crystal & space group & case & method & remark & work function [eV] \\
\hline
Rh & #225 & unsupported 0.67-nm-thick nanosheet with (110) faces, made, 5 atomic layers & r2SCAN & this method missed its lab check on elements' work functions; magnetic here, unlike the bulk, perhaps spuriously & 4.39 \\